LiTaO3 (lithium tantalate) [R3c], LiNbO3-type, uniaxial tension along [0001], other stress components relaxed by DFT-PBEsol (remark: the same calculation in r2SCAN missed its lab check; in r2SCAN an instability sets in before the peak) -> tensile σ_ideal (first true-stress peak) 30.6 GPa